We ran RPBE//rev-vdW-DF2 on the reaction CoH(PF3)4(g) + AlH3(N(CH3)3)(g) → CoAl(s) + N(CH3)3(g) + 4 PF3(g) + 2 H2(g) (remark: this method missed its lab check, putting depositions too far uphill) and found that its electronic reaction energy is 0.11 eV, its reaction free energy with each gas at 1 bar (200 °C) is -3.66 eV, its reaction free energy with each gas at 1 bar (300 °C) is -4.37 eV and its reaction free energy with each gas at 1 bar (400 °C) is -5.08 eV.